DFT results

elementary step BH<sub>3</sub>* → BH<sub>2</sub>* + H* on F-covered Mo(110) with 7.1 preadsorbed F atoms per nm², surface cell area 1.12 nm² / harmonic transition-state theory on rev-vdW-DF2 (remark: this method missed its lab check on clean surfaces' barriers; the layer rearranges into a higher form than its reference, and a lower one may exist) / log10 of the rate constant of the forward reaction in s⁻¹ at 200 °C: 10.9 / log10 of the rate constant of the forward reaction in s⁻¹ at 300 °C: 11.4 / log10 of the rate constant of the forward reaction in s⁻¹ at 400 °C: 11.7 / log10 k<sub>b</sub> (s⁻¹ per site, unit coverages) at 300 °C: 9.6
the reaction H2* + Cl* → HCl* + H* on Ru(0001) / harmonic transition-state theory on RPBE//rev-vdW-DF2 (remark: probably too high; only an estimate, as no saddle converged) / log10 of the forward rate coefficient in s⁻¹ per surface site at 200 °C, for unit coverages of the reactants: 1.9 / log10 of the forward rate coefficient in s⁻¹ per surface site at 300 °C, for unit coverages of the reactants: 4.1 / log10 of the forward rate coefficient in s⁻¹ per surface site at 400 °C, for unit coverages of the reactants: 5.6 / log10 k<sub>b</sub> (s⁻¹ per site, unit coverages) at 300 °C: 13.1